compound & space group & system & functional & remark & electron band mass [m0] \\
\hline
WMoSe2Te2 & P3m1 & +2.25% shear strain between [11-20] and [0001] & optB88-vdW & doubtful: the differences between the cells may be largely numerical noise or rounding & 0.61 \\